Calculated properties

[RPBE] TiSi2O6 [C2]: mh* (harmonic average over directions) = 2.886 mₑ
[LDA] Co3Ir [P-6m2]: average DOS within approximately ±0.2 eV of the Fermi level = 1.364 states/eV per atom, mean Fermi velocity ⟨vF⟩ = 2.558 10⁵ m/s, spin polarization near EF = 5.23 %, largest atomic spin magnetic moment = 1.583 μ_B
[GGA-PBEsol] AsNbO4 [P-4m2] (remark: doubtful: the gap is so narrow that the bands may be crossed or inverted): computed band gap Eg = 0.03 eV
[GGA-PBEsol] Cu2InGaO4 [P-3m1], pressure: 6 GPa: computed band gap Eg = 0.58 eV